{"formula": "pristine TiN(100)", "case": "reaction [C5H7O2]* + Mo(CO)6 → [C5H7O2]Mo(CO)5* + CO at a full inhibitor layer of acetylacetone (enol) (bound by Hacac → C5H7O2* + ½ H2; 3.4 per nm²), less one molecule per cell,, in-plane cell area 1.78 nm², pressure of the gas 10 Pa", "xc": "transition-state theory on r²SCAN+rVV10", "remark": "not checked against measurements; from a constrained structure, not a true saddle; with estimated vibrations", "log₁₀ of the Arrhenius prefactor for the surface reaction starting from the adsorbed state, in s⁻¹, at 250 °C": 10.6, "log10 of the forward rate constant from the adsorbed state (s⁻¹) at 250 °C": -9.8}
{"formula": "pristine Ru(0001)", "case": "reaction Ru(acac)3 → C15H20O6Ru* + H* (by C-H scission; Ru(acac)3 = tris(acetylacetonato)ruthenium) at a full inhibitor layer of bis(dimethylamino)dimethylsilane (bound by SiMe2(NMe2)2 → SiC6H17N2* + ½ H2; 1.9 per nm²), less one molecule per cell,, cell footprint 1.57 nm²", "xc": "r²SCAN+rVV10", "q_Bader of the reacting Ru atom at the transition state [e]": 0.06, "q_Bader of the reacting C atom at the transition state [e]": -0.10, "q_Bader of the reacting H atom at the transition state [e]": -0.04}